Calculated properties

Co at the Σ11 (113)[1-10] symmetric tilt grain boundary in fcc Cu, 1.18 solute atoms per nm²; DFT-PBEsol (remark: the same calculation in r2SCAN missed its lab check; the solute's site lies off the boundary plane); segregation energy from its most stable site in bulk Cu (negative if bound) (most stable site): 0.04 eV